Calculated properties

formula  case  method  remark  thermochemical threshold energy at 0 K [eV]
reaction TaHF4(g) + e⁻ → TaHF3⁻(g) + F(g)  -  CCSD(T)//ωB97X-D3(BJ)  not checked against measurements  4.74
dissociative ionization of gaseous Al(O2CH)2 by electron impact to give Al(O2CH), rearranged O2CH⁺ and 2 outgoing electrons  -  B2GP-PLYP-D3(BJ)//ωB97X-D3(BJ)  not checked against measurements  11.39
GaCl(OH2)⁺ + Cl + 2e⁻ channel in electron ionization of gaseous GaCl2(OH2)  -  CCSD(T)//ωB97X-D3(BJ)  not checked against measurements  10.94
gas-phase dissociative ionization e⁻ + HfCl3(OiPr) → HfCl3 + OiPr⁺ (rearranged) + 2 e⁻  -  r²SCAN-D4//ωB97X-D3(BJ)  not checked against measurements  10.98
process e⁻ + SnF4(C2H4) → SnF4⁻ + C2H4 (DEA, gas phase)  -  B2GP-PLYP-D3(BJ)//ωB97X-D3(BJ)  not checked against measurements  -2.11
gas-phase dissociative ionization e⁻ + HfCp(OH) → HfCp + OH⁺ + 2 e⁻  -  PBE0-D3(BJ)//ωB97X-D3(BJ)  not checked against measurements  18.57
gas-phase dissociative electron attachment e⁻ + ZnEtPh → ZnPh + C2H5⁻  -  ωB97M-V//ωB97X-D3(BJ)  not checked against measurements  3.13
the gas-phase ion-pair formation e⁻ + AlCl2(hfac) → AlCl2⁺ + hfac⁻ + e⁻  hfac: hexafluoroacetylacetonato  B2GP-PLYP-D3(BJ)//ωB97X-D3(BJ)  not checked against measurements  9.71
SeS⁺ + S + 2e⁻ channel in electron ionization of gaseous SeS2  -  ωB97M-V//ωB97X-D3(BJ)  not checked against measurements; spin-contaminated  11.38
gas-phase dissociative ionization e⁻ + pyrrolidine → C4H8N (SMILES [CH]1CCCN1) + H⁺ + 2 e⁻  -  B2GP-PLYP-D3(BJ)//ωB97X-D3(BJ)  this method's mean absolute error is over its lab check's limit  17.29
gas-phase dissociative ionization e⁻ + GeH3(NHtBu) → GeH3⁺ + NHtBu + 2 e⁻  -  ωB97M-V//ωB97X-D3(BJ)  not checked against measurements  11.18
gas-phase dissociative electron attachment e⁻ + Me2O → OCH3⁻ + CH3  parent molecule: dimethyl ether  ωB97M-V//ωB97X-D3(BJ)  not checked against measurements  2.02
reaction InHBr(g) + e⁻ → InBr⁻(g) + H(g)  -  CCSD(T)//ωB97X-D3(BJ)  not checked against measurements  0.21
F⁻ formation from gaseous MoO2FCl by electron-induced ion-pair dissociation, leaving MoO2Cl⁺  -  CCSD(T)//ωB97X-D3(BJ)  not checked against measurements; some of this molecule's thresholds have a large triples correction  11.49
gas-phase dissociative ionization e⁻ + NiCl2(NMe3) → NiCl(NMe3)⁺ + Cl + 2 e⁻  -  B2GP-PLYP-D3(BJ)//ωB97X-D3(BJ)  not checked against measurements; an electronic state is unsure  10.75
the gas-phase dissociative electron attachment e⁻ + AlCl3(CO) → AlCl2(CO)⁻ (as loosely held pieces) + Cl  -  PBE0-D3(BJ)//ωB97X-D3(BJ)  not checked against measurements  3.03